{"formula": "amorphous In-Ga-Zn oxide (In:Ga:Zn = 10:1:1)", "case": "O atom (bonded to 3 In and 1 Zn; 3.62 Å from the defect) at an O vacancy holding two H (charge 0; as two H on metals; the missing O was bonded to 2 Ga and 1 Zn; nearest metals Ga at 1.6 Å, Ga at 2.1 Å, Zn at 2.1 Å, Ga at 3.2 Å and In at 3.5 Å)", "xc": "r2SCAN meta-GGA", "remark": "such values missed their lab check; a learned potential made the glass; includes a lasting rearrangement of the glass", "electric quadrupole coupling constant C_Q of the O-17 nucleus [MHz]": 1.42, "asymmetry parameter η of the electric field gradient tensor": 0.78}
{"formula": "amorphous multicomponent oxide with In, Ga and Zn cations in a mole ratio of 1:4:1", "case": "O atom (bonded to 2 Ga and 1 Zn; 3.85 Å from the defect) at interstitial H (charge -1; as a hydroxyl; nearest metals Ga at 2.5 Å, Zn at 2.7 Å, In at 2.7 Å, Ga at 3.0 Å and In at 3.0 Å)", "xc": "HSE06 on r2SCAN geometries", "remark": "such values missed their lab check; a learned potential made the glass; it may ionize in a larger cell; metals trap two of the electrons, and in HSE06 such forms are almost never as stable as charge +1; includes a lasting rearrangement of the glass", "electric quadrupole coupling constant C_Q of the O-17 nucleus [MHz]": 5.29}